DFT results

| compound | symmetry | case | functional | remark | result |
|---|---|---|---|---|---|
| TiCo4Al3 | I4/mmm | neutral Ti vacancy, 32-atom cell | r2SCAN | - | density of states within about 0.4 eV of the Fermi energy 0.364 states/eV per atom; near-EF spin polarization 28.86 %; cell spin magnetic moment 1.78 μ_B; maximum site-projected spin moment 0.532 μ_B |
| YTiNO2 | I212121 | - | r2SCAN | - | cell length a 5.460 Å; b lattice parameter 5.488 Å; c 7.661 Å |
| (010)-oriented monoclinic ZrMo3C2N2 surface | C2/m | film thickness 5.9 Å | r2SCAN | - | work function 3.53 eV |
| V2Rh9Al | P4/mmm | neutral V vacancy, 48-atom cell | LDA | - | density of states within about 0.4 eV of the Fermi energy 0.931 states/eV per atom |
| RuIrCo3 | Imm2 | (010) surface, 3.5 Å film | PBEsol | - | work function 4.98 eV |
| SrMg2F6 | P-31m | (11-20) surface, 10.5 Å film | r2SCAN | - | electron affinity χ 1.78 eV |
| Ag2Cu | P-3m1 | neutral Ag-on-Cu antisite (12-fold site), 36-atom cell | r2SCAN+SOC | - | density of states within about 0.4 eV of the Fermi energy 0.268 states/eV per atom |
| monoclinic MoReSe4 | Cm | nanosheet, 1-layer | rev-vdW-DF2 | doubtful: the average over energy may be far from the value at the Fermi level itself, and can even change the other way | density of states within about 0.2 eV of the Fermi energy 0.426 states/eV per atom |
| Ir2BiSbSe2 | P21 | - | HSEsol | - | median optical transition energy E_med 3.714 eV |
| (11-20)-oriented rhombohedral Ir3Co surface | R-3m | film thickness 5.4 Å | r2SCAN | doubtful | work function 5.02 eV |
| tetragonal Mn4Al13Si4 | I-4m2 | Fe_Mn, on 1 of 8 sublattice sites | r2SCAN | doubtful: the cells may be in different spin or electronic states, so their differences needn't come from the stated change | cell spin magnetic moment 4.308 μ_B; maximum site-projected spin moment 1.538 μ_B |
| (110)-oriented cubic PuRu surface | Pm-3m | film thickness 11.7 Å | PBEsol | doubtful | density of states within about 0.2 eV of the Fermi energy 2.749 states/eV per atom; near-EF spin polarization 75.71 %; maximum site-projected spin moment 4.817 μ_B |